Simulation summary

Q: What does r²SCAN+rVV10 give for an F atom (bonded to 3 Mo of the surface) of adsorbed atomic F on Mo(110), with half a layer of O in threefold hollows (2×1) (coverage 0.89 per nm²)?
A: The shortest F–Mo bond length to the surface is 2.10 Å, the maximum F–Mo bond distance to the substrate is 2.31 Å and the height above the topmost non-hydrogen atom of the adsorbate-free surface is 0.3 Å.